DFT results

Crystal & Symmetry & Method & Remark & Result \\
\hline
Li2Mg2SbBi & P4mm & SCAN & - & hole mass (harmonic mean over directions) 0.285 m_e \\
NbSc$_{2}$LiO$_{6}$ & R3, No. 146 & PBEsol & doubtful & hole mass (harmonic mean over directions) 3.531 m_e \\
In$_{5}$PAs$_{3}$Sb & Imm2, No. 44 & LAK & - & hole mass (harmonic mean over directions) 0.097 m_e \\
AlCdSbSe & R3m, No. 160 & HLE17 & - & hole mass (harmonic mean over directions) 0.235 m_e \\
In$_{2}$GaScS$_{6}$ & Pm, No. 6 & PBEsol & doubtful & hole mass (harmonic mean over directions) 0.822 m_e \\
Ru$_{4}$As$_{6}$BiP & Cm, No. 8 & PBEsol & doubtful & hole mass (harmonic mean over directions) 0.291 m_e \\
Zn$_{3}$CaTe$_{4}$ & Pm, No. 6 & WC & doubtful & hole mass (harmonic mean over directions) 0.299 m_e \\
GaKC$_{2}$O$_{6}$ & R$\bar{3}$, No. 148 & r2SCAN & doubtful & hole mass (harmonic mean over directions) 4.231 m_e \\
KICl & Cm, No. 8 & r2SCAN & doubtful & hole mass (harmonic mean over directions) 1.400 m_e \\
Pt$_{2}$ZrO$_{6}$ & P$\bar{3}$1m, No. 162 & r2SCAN & doubtful: two programs disagree under PBEsol & hole mass (harmonic mean over directions) 2.223 m_e \\
CdZn$_{3}$Mg$_{2}$S$_{2}$Se$_{4}$ & P1, No. 1 & r2SCAN & - & hole mass (harmonic mean over directions) 0.468 m_e; highest zone-centre vibration of the computed cell 349.9 cm⁻¹; energy of mixing from MgCd2SSe2 and MgZn2SSe2 in the Cmc21 structure 4.003 meV/atom \\
SnThK$_{2}$Se$_{4}$ & P2/m, No. 10 & r²SCAN+D3(BJ)-ATM & - & hole mass (harmonic mean over directions) 0.578 m_e \\
Na$_{3}$SeO$_{4}$H & P$\bar{4}$3m, No. 215 & r2SCAN & doubtful & hole mass (harmonic mean over directions) 2.091 m_e \\
Rb$_{3}$AsSe$_{4}$ & I$\bar{4}$3m, No. 217 & LDA & - & hole mass (harmonic mean over directions) 1.350 m_e \\
WZn$_{3}$N$_{4}$ & I$\bar{4}$2m, No. 121 & PBEsol & doubtful & hole mass (harmonic mean over directions) 0.833 m_e \\
PtLaSb & F$\bar{4}$3m, No. 216 & PBEsol & doubtful: the gap is so narrow that the bands may be inverted & hole mass (harmonic mean over directions) 0.071 m_e \\
AsSCl & P3m1, No. 156 & MVS & - & hole mass (harmonic mean over directions) 1.221 m_e \\
CsMgRbF$_{4}$ & I4mm, No. 107 & PBEsol & - & hole mass (harmonic mean over directions) 2.076 m_e; shear modulus (Hill average) 17.92 GPa; Young's modulus (Hill average) 46.21 GPa; elastic constant C11 75.87 GPa; elastic constant C12 29.79 GPa \\
Al$_{3}$B$_{2}$As$_{5}$ & Imm2, No. 44 & rVV10 & - & hole mass (harmonic mean over directions) 0.208 m_e \\
SnCaSeO$_{6}$ & P312, No. 149 & PBEsol & - & hole mass (harmonic mean over directions) 3.761 m_e; shear modulus (Hill average) 53.28 GPa; Young's modulus (Hill average) 137.2 GPa; elastic constant C11 249.1 GPa; elastic constant C12 119.0 GPa \\
AuSn$_{2}$I$_{7}$ & P$\bar{1}$, No. 2 & SG4 & doubtful & hole mass (harmonic mean over directions) 0.434 m_e \\
LiKO & R3m & TASK & doubtful & hole mass (harmonic mean over directions) 2.842 m_e \\
GaZn$_{2}$NaO$_{4}$ & I$\bar{4}$2m, No. 121 & PBEsol+U & - & hole mass (harmonic mean over directions) 0.694 m_e; shear modulus (Hill average) 35.49 GPa; Young's modulus (Hill average) 96.54 GPa; elastic constant C11 162.9 GPa; elastic constant C12 99.42 GPa; elastic constant C13 106.1 GPa \\
SnMg$_{2}$SiN$_{4}$ & I$\bar{4}$2m, No. 121 & PBEsol+D3(BJ) & - & hole mass (harmonic mean over directions) 1.353 m_e \\